Calculated properties

GGA-PBEsol predicts that TiTa2SiC4 (space group P3m1) has an average DOS within approximately ±0.2 eV of the Fermi level of 0.287 states/eV per atom, a Voigt–Reuss–Hill shear modulus of 76.71 GPa, a VRH Young's modulus of 204.3 GPa, an elastic stiffness coefficient c11 of 332.1 GPa, an elastic stiffness coefficient c12 of 132.6 GPa and an elastic stiffness coefficient c13 of 136.2 GPa.
SCAN gives NiGeSb (space group R-3m) an average DOS within approximately ±0.2 eV of the Fermi level of 0.310 states/eV per atom.